TcCuO4 (C2/m, monoclinic) was studied in r2SCAN, where its calculated bandgap energy equals 0.7 eV.